Calculated properties

ordered Mg₀.₄Cd₀.₆Se [I-4m2, #119]
functional: r²SCAN
min. optical phonon freq. at Γ (imag. as negative): 36.92 1/cm
direction-averaged optical dielectric constant: 5.417
directionally averaged long-wavelength refractive index: 2.327

SrPt₂B₂N [I4/mmm, #139], under 5 GPa pressure
functional: HSE
min. optical phonon freq. at Γ (imag. as negative): 97.62 1/cm

TlCu2InCl6 [R-3], at 4 GPa
functional: PET-OMat-S (machine-learned potential)
min. optical phonon freq. at Γ (imag. as negative): 15.93 1/cm

W₅TaAl₂ [P-4m2, #115]
functional: GGA-PBEsol
min. optical phonon freq. at Γ (imag. as negative): 120.9 1/cm
phonon-limited basal-plane resistivity at 300 K: 25.56 μΩ-cm
c-axis electron-phonon resistivity at 300 K: 28.03 μΩ-cm
electron-phonon coupling parameter: 0.273
mean free path of electrons at 300 K: 7.977 nm

ordered Ga₀.₂Sc₀.₆In₀.₂N [Imm2, #44]
functional: PET-OMAD-S (machine-learned potential)
min. optical phonon freq. at Γ (imag. as negative): 53.28 1/cm

ZnSc₂In [Cmcm, #63]
functional: PET-OMAD-S (machine-learned potential)
min. optical phonon freq. at Γ (imag. as negative): 52.23 1/cm

ordered ZrS₀.₅Se₀.₅Te [Imm2, #44]
functional: r²SCAN
min. optical phonon freq. at Γ (imag. as negative): 17.82 1/cm

rutile niobium dioxide [P4₂/mnm, #136]
functional: MACE-MPA-0 (machine-learned potential)
min. optical phonon freq. at Γ (imag. as negative): 98.72 1/cm

BaSrHf2O6 [Imm2]
functional: r²SCAN
remark: doubtful: two programs disagree under PBEsol
min. optical phonon freq. at Γ (imag. as negative): 23.98 1/cm

BiGaF6 [R-3]
functional: GGA-PBEsol
min. optical phonon freq. at Γ (imag. as negative): 101.0 1/cm

FeCu₂Sn₄ [I4/mmm, #139]
functional: PET-OMat-S (machine-learned potential)
min. optical phonon freq. at Γ (imag. as negative): -62.91 1/cm

Na2LiAlI4 [I4/mmm]
functional: HSE
min. optical phonon freq. at Γ (imag. as negative): -96.53 1/cm

SnGeSiO₆ [P312, #149], -4.5% equibiaxial strain in (0001)
functional: HSE
min. optical phonon freq. at Γ (imag. as negative): 235.2 1/cm

MnFeAl2 [Fm-3m]
functional: r²SCAN
min. optical phonon freq. at Γ (imag. as negative): 152.3 1/cm

ordered Zr₀.₅Ti₀.₅SiO₄ [Immm, #71]
functional: r²SCAN
min. optical phonon freq. at Γ (imag. as negative): 54.90 1/cm
directionally averaged lattice thermal conductivity κL at 300 K: 7.733 W/m-K
directionally averaged lattice thermal conductivity at 300 K without isotope scattering: 7.780 W/m-K

PdAl [Pmmn, #59]
functional: PET-OMat-S (machine-learned potential)
min. optical phonon freq. at Γ (imag. as negative): 75.90 1/cm